Within r2SCAN, Cd₂Zn₃InGa₄As₅S₅ (Pm) is found to have a calculated Eg^dir of 0.76 eV.

HfWRe₂N₆ (Amm2) was studied in r2SCAN, where its total magnetic moment per atom equals 0.0 μ_B/atom.

Within r2SCAN, Ca₅Mg₁₂Al₁₂ (I4̄3m) is found to have a G-modulus of 34 GPa and a Young's modulus of 84 GPa.

spinel Co3Se4 (Fd-3m) was studied in r2SCAN (remark: the magnetic order is undecided), where its maximum local magnetic moment equals 2.05 μB and its magnetic polarization J equals 0.00 T.

Si₃As₄ (C2/m) was studied in r2SCAN, where its G-modulus equals 16 GPa and its Young's modulus equals 37 GPa.

the TaCuSi(110) surface (P4/nmm) was studied in r2SCAN, where its surface formation energy equals 2.0 J/m^2.

Within r2SCAN+U, CrTiVO₆ (P4₂nm) is found to have a density of 4.55 g/cm^3 and an E_hull (compound itself excluded from the hull) of 52 meV/atom.

LiSb3Te2 (P-3m1) was studied in PBEsol, where its cell volume per atom equals 28 A^3/atom.